Calculated properties

* monoclinic Ti<sub>2</sub>Pd<sub>8</sub>Au in C2/m: r2SCAN partial DOS of Ti 3d states at E<sub>F</sub> per eV and Ti atom 1.13, partial DOS of Pd 4d states at E<sub>F</sub> per eV and Pd atom 0.29, partial DOS of Au 5d states at E<sub>F</sub> per eV and Au atom 0.17
* orthorhombic Hf<sub>3</sub>Fe<sub>4</sub>P<sub>4</sub> in Immm: r2SCAN partial DOS of Hf 5d states at E<sub>F</sub> per eV and Hf atom 0.47, partial DOS of Fe 3d states at E<sub>F</sub> per eV and Fe atom 1.03, partial DOS of P 3p states at E<sub>F</sub> per eV and P atom 0.097